Computed values

## CdTe/MgSe0.3125Te0.6875 heterojunction, coherently strained to (001)-oriented MgSe0.3125Te0.6875
HSE06 + spin-orbit coupling results
electron barrier from CdTe into MgSe0.3125Te0.6875: 0.730 eV
hole barrier from CdTe into MgSe0.3125Te0.6875: 0.862 eV
computed bandgap of CdTe: 1.22 eV
computed bandgap of MgSe0.3125Te0.6875: 2.81 eV

## In0.375Ga0.625As/AlAs0.75Sb0.25 heterojunction, coherently strained to (001)-oriented In0.25Al0.75As
HSE06 + spin-orbit coupling results
electron barrier from In0.375Ga0.625As into AlAs0.75Sb0.25: 0.609 eV
hole barrier from In0.375Ga0.625As into AlAs0.75Sb0.25: 0.239 eV
computed bandgap of In0.375Ga0.625As: 0.764 eV
computed bandgap of AlAs0.75Sb0.25: 1.61 eV

## Hg0.1875Zn0.8125S0.125Te0.875/MgS heterojunction, coherently strained to (110)-oriented Zn0.575Cd0.425Se
HSE06 + spin-orbit coupling results
electron barrier from Hg0.1875Zn0.8125S0.125Te0.875 into MgS: 0.232 eV
hole barrier from Hg0.1875Zn0.8125S0.125Te0.875 into MgS: 2.46 eV
computed bandgap of Hg0.1875Zn0.8125S0.125Te0.875: 1.36 eV
computed bandgap of MgS: 4.05 eV

## GaAs0.375Sb0.625/In0.25Al0.75As on In0.215Ga0.785As(001)
HSE06 + spin-orbit coupling results
electron barrier from GaAs0.375Sb0.625 into In0.25Al0.75As: 0.129 eV
hole barrier from GaAs0.375Sb0.625 into In0.25Al0.75As: 1.08 eV
computed bandgap of GaAs0.375Sb0.625: 0.722 eV
computed bandgap of In0.25Al0.75As: 1.94 eV

## In0.25Ga0.75N/Al0.5625Ga0.4375N heterojunction, coherently strained to (0001)-oriented GaN
HSE06 + spin-orbit coupling results
electron barrier from In0.25Ga0.75N into Al0.5625Ga0.4375N: 1.32 eV
computed bandgap of In0.25Ga0.75N: 2.30 eV
computed bandgap of Al0.5625Ga0.4375N: 4.22 eV

## GaAs0.9375P0.0625/In0.0625Al0.9375As0.0625P0.9375 heterojunction, coherently strained to (001)-oriented GaAs
HSE06 + spin-orbit coupling results
electron barrier from GaAs0.9375P0.0625 into In0.0625Al0.9375As0.0625P0.9375: -0.276 eV
hole barrier from GaAs0.9375P0.0625 into In0.0625Al0.9375As0.0625P0.9375: 0.840 eV
computed bandgap of GaAs0.9375P0.0625: 1.35 eV
computed bandgap of In0.0625Al0.9375As0.0625P0.9375: 1.92 eV

## Si0.03125Ge0.96875/Si0.9375Sn0.0625 heterojunction, coherently strained to (001)-oriented Si0.375Ge0.625
HSE06 + spin-orbit coupling results
electron barrier from Si0.03125Ge0.96875 into Si0.9375Sn0.0625: -0.570 eV
hole barrier from Si0.03125Ge0.96875 into Si0.9375Sn0.0625: 0.626 eV
computed bandgap of Si0.03125Ge0.96875: 0.729 eV
computed bandgap of Si0.9375Sn0.0625: 0.784 eV

## In0.5Ga0.5As/InAs0.5625P0.4375 heterojunction, coherently strained to (001)-oriented InP
HSE06 + spin-orbit coupling results
electron barrier from In0.5Ga0.5As into InAs0.5625P0.4375: 0.0284 eV
hole barrier from In0.5Ga0.5As into InAs0.5625P0.4375: 0.0865 eV
computed bandgap of In0.5Ga0.5As: 0.652 eV
computed bandgap of InAs0.5625P0.4375: 0.767 eV

## In0.125Ga0.875As0.1875Sb0.8125/In0.25Al0.1875Ga0.5625Sb on GaSb(001)
HSE06 + spin-orbit coupling results
electron barrier from In0.125Ga0.875As0.1875Sb0.8125 into In0.25Al0.1875Ga0.5625Sb: 0.405 eV
hole barrier from In0.125Ga0.875As0.1875Sb0.8125 into In0.25Al0.1875Ga0.5625Sb: -0.0737 eV
computed bandgap of In0.125Ga0.875As0.1875Sb0.8125: 0.355 eV
computed bandgap of In0.25Al0.1875Ga0.5625Sb: 0.686 eV